Simulation summary

compound; functional; remark; φBn [eV]; φBp [eV]
TiCu on 3C-SiC(110); r²SCAN with HSE06 band edges; this method failed its lab check; 0.36; 1.86